DFT results

When a Ni atom (in C3NiO3; bonded to 3 C, and to 3 Ir of the surface) of the adsorbed product of the step Ni(CO)4 → Ni(CO)3* + CO* on clean Ir(111) (coverage 0.98 per nm²) is calculated with r2SCAN+rVV10 (remark: the product may have lower forms), the minimum Ni–C bond length is 1.76 Å, the distance from Ni to its farthest bonded C neighbor is 2.01 Å, the shortest adsorbate–surface Ni–Ir distance is 2.48 Å, the longest Ni–Ir(surf) bond length is 2.56 Å and the height above the topmost non-hydrogen atom of the adsorbate-free surface is 2.1 Å.